Computed values

RPBE gives MgZn3Sn2Si2O12 (space group R3) (remark: doubtful: it includes the strain energy of another functional's geometry) a ΔHf of -1.74 eV/atom.

optB88-vdW gives a freestanding sheet of monoclinic TiSnSe₄ (space group P2/m, no. 10) (1-layer) a ΔHf of -0.60 eV/atom.

DFT (PBEsol) gives Ga6N5P (space group Cm) a ΔHf of -0.42 eV/atom.

rSCAN predicts that tetragonal LuBiV₂O₈ (space group I4̄, no. 82) (remark: doubtful: it includes the strain energy of another functional's geometry) has a ΔHf of -2.71 eV/atom.

DFT (LDA) predicts that orthorhombic GeAsSe (space group Pnna, no. 52) (remark: doubtful: it includes the strain energy of another functional's geometry) has a ΔHf of -0.12 eV/atom.

PBE+D3(BJ) gives monoclinic TeSeO₆ (space group P2₁/c, no. 14) (remark: doubtful: it includes the strain energy of another functional's geometry) a ΔHf of -0.37 eV/atom.

DFT (r2SCAN) gives hexagonal BaFeNiAl₉ (space group P6̄m2, no. 187) (remark: doubtful: it includes the strain energy of another functional's geometry) a ΔHf of -0.37 eV/atom.

PBE+D3(BJ) gives 1T-hafnium disulfide (space group P3̄m1, no. 164) a ΔHf of -1.70 eV/atom.

DFT (PBE) gives monoclinic ordered CdS₀.₅Se₀.₅ (space group Cm, no. 8) a ΔHf of -0.62 eV/atom.

DFT (LDA) predicts that monoclinic TaNbO₅ (space group P2/m, no. 10) (remark: doubtful: it includes the strain energy of another functional's geometry) has a ΔHf of -3.09 eV/atom.

DFT (PBE) gives Fe6Co3PdNi2 (space group Cmmm) (remark: doubtful: it includes the strain energy of another functional's geometry) a ΔHf of 0.02 eV/atom.

PET-OMat-S (machine-learned potential) predicts that hexagonal IrCuAl₂ (space group P6₃mc, no. 186) has a ΔHf of -0.53 eV/atom.

vdW-DF-cx predicts that tetragonal AuPS₄ (space group I4̄, no. 82) (remark: doubtful: it includes the strain energy of another functional's geometry) has a ΔHf of -0.09 eV/atom.

r2SCAN+D4 gives monoclinic InSb₃Se₂Te₄ (space group Pm, no. 6) (remark: doubtful: it includes the strain energy of another functional's geometry) a ΔHf of -0.24 eV/atom.

DFT (LDA) gives BaPbSn2F8 (space group C2/m) (remark: doubtful: it includes the strain energy of another functional's geometry) a ΔHf of -2.81 eV/atom.

PET-OMAD-S (machine-learned potential) gives a sheet of BiAsSeTe2 a ΔHf of -0.12 eV/atom.